Simulation summary

Rh5V2Si in Pbam, #55
functional: DFT (r2SCAN)
shear modulus: 98 GPa
Young's modulus: 259 GPa

rocksalt calcium selenide
functional: r2SCAN+rVV10
shear modulus: 37.3 GPa
Young's modulus: 90.9 GPa